DFT results

Compound & Symmetry & Functional & Result \\
\hline
Cu7BeGe & Cm & r2SCAN & net magnetization 0.0 Bohr magnetons per atom \\
MnCs2Se2 & P2/m, No. 10 & r2SCAN+rVV10 & crystallographic density D_x 3.77 g cm⁻³; formation energy ΔE_cp relative to the most competing phases 45 meV/atom; cohesive energy per atom 3.36 eV atom⁻¹ \\